Calculated properties

formula	space group	functional	remark	top zone-centre optical mode [cm-1]
tetragonal KLiGa₂S₄	I-4	DFT-r2SCAN	without LO-TO splitting	371